Computed values

GGA-PBEsol predicts that In₃N₄Sc (space group P4̄3m, #215) (remark: doubtful: it includes the strain energy of another functional's geometry) has a mixing energy relative to ScN and InN in the F4̄3m structure of 9.169 meV/atom.
PET-MAD-S 1.6 (machine-learned potential) gives InN₂Sc (space group P4̄m2, #115) a mixing energy relative to ScN and InN in the F4̄3m structure of 7.543 meV/atom.